Computed values

[PBEsol] Re3N (space group #38), ε_biaxial = +3%, strain plane (11-20): average DOS within approximately ±0.4 eV of the Fermi level = 0.473 states/eV per atom
[AM05] CaPd5 (space group #191), substitutional Au impurity at the Pd site (AuPd) (8-fold site), substituted fraction x = 1/30: average DOS within approximately ±0.4 eV of the Fermi level = 0.807 states/eV per atom
[PBE+rVV10L] KLi (space group Pm-3m): average DOS within approximately ±0.4 eV of the Fermi level = 0.646 states/eV per atom, free-carrier plasma energy averaged over all directions = 4.248 eV, ρ × λ (directional average) = 19.24 10⁻¹⁶ Ω m²
[PBE] TiWAl4 (space group Amm2): average DOS within approximately ±0.4 eV of the Fermi level = 0.578 states/eV per atom, polycrystalline shear modulus in the Voigt-Reuss-Hill approximation = 61.76 GPa, VRH-averaged elastic modulus E = 160.1 GPa
[PBE] Ag3CuNi2Sn2 (space group Amm2), neutral Ag vacancy (next to 4 Ag, 4 Ni and 4 Sn), 32-atom cell: average DOS within approximately ±0.4 eV of the Fermi level = 0.515 states/eV per atom
[PBE] MoAl2 (space group #65), substitutional Ga impurity at the Al site (GaAl) (site 2 of 3), substituted fraction x = 1/36: average DOS within approximately ±0.4 eV of the Fermi level = 0.666 states/eV per atom
[PBE] Li2CuS2 (space group #25), neutral S interstitial (S_{i}), 30-atom simulation cell: average DOS within approximately ±0.4 eV of the Fermi level = 0.502 states/eV per atom
[PBEsol] NiAs-type CrTe, substitutional I impurity at the Te site (ITe), 8.33% I-doped: average DOS within approximately ±0.4 eV of the Fermi level = 0.674 states/eV per atom, spin polarisation near the Fermi level = 35.67 %, total magnetic moment per cell = 42.82 Bohr magnetons, maximum atom-resolved spin moment = 3.403 Bohr magnetons
[LDA] Se (space group #221): average DOS within approximately ±0.4 eV of the Fermi level = 0.507 states/eV per atom
[rev-vdW-DF2] TaSi2C3 (space group #156), neutral Ta-on-Si antisite (TaSi) (site 4 of 4), 48-atom simulation cell: average DOS within approximately ±0.4 eV of the Fermi level = 0.189 states/eV per atom
[PBEsol] TaW3S4Se4 (space group #156), neutral S-on-W antisite (SW) (site 3 of 3), 36-atom simulation cell: average DOS within approximately ±0.4 eV of the Fermi level = 0.280 states/eV per atom
[PBEsol] BaSr2Hg3 (space group #164): average DOS within approximately ±0.4 eV of the Fermi level = 0.673 states/eV per atom, free-carrier plasma energy averaged over all directions = 4.257 eV, in-plane Drude plasma frequency = 4.210 eV, Drude plasma energy ħω_p along the c axis = 4.350 eV, ρ × λ (directional average) = 17.11 10⁻¹⁶ Ω m², in-plane ρλ product = 17.61 10⁻¹⁶ Ω m²
[r2SCAN] TiSnS2Se2, Bi substituting for Sn in a sheet, 16.7% Bi: average DOS within approximately ±0.4 eV of the Fermi level = 0.203 states/eV per atom
[r2SCAN] CoNi3Si4 (space group #6), ε_biaxial = +2%, strain plane (100) in the ordered-cell basis: average DOS within approximately ±0.4 eV of the Fermi level = 0.280 states/eV per atom
[rVV10] AlBP2 (space group C2/m), S substituting for P (next to 1 Al, 2 B and 1 P), 1 in 24: average DOS within approximately ±0.4 eV of the Fermi level = 0.092 states/eV per atom
[r2SCAN] CoNiAl2 (space group Pmma): average DOS within approximately ±0.4 eV of the Fermi level = 0.512 states/eV per atom
[PBE] CaZn2Sb2 (space group #164), substitutional Cu impurity at the Zn site (CuZn), substituted fraction x = 1/12: average DOS within approximately ±0.4 eV of the Fermi level = 0.122 states/eV per atom
[r2SCAN] rock-salt HfN (space group Fm-3m), Zr substituting for Hf, 3.7% Zr: average DOS within approximately ±0.4 eV of the Fermi level = 0.274 states/eV per atom
[LDA] Ba2CaPbNb4O12 (space group #69): average DOS within approximately ±0.4 eV of the Fermi level = 0.282 states/eV per atom
[LDA (VWN)] hexagonal Pd2Si: average DOS within approximately ±0.4 eV of the Fermi level = 0.213 states/eV per atom
[PBE] Mg2In4SbAs (space group #9) (remark: doubtful): average DOS within approximately ±0.4 eV of the Fermi level = 0.307 states/eV per atom
[PBEsol] MgCuAs (space group #129): average DOS within approximately ±0.4 eV of the Fermi level = 0.088 states/eV per atom
[r2SCAN] TiMo3Fe8 (space group #156): average DOS within approximately ±0.4 eV of the Fermi level = 1.338 states/eV per atom
[PBE] RbKBi4 (space group #119): average DOS within approximately ±0.4 eV of the Fermi level = 0.560 states/eV per atom, energy of mixing ΔE_mix (reference states: KBi2 and RbBi2, both in space group Fd-3m) = 1.526 meV atom⁻¹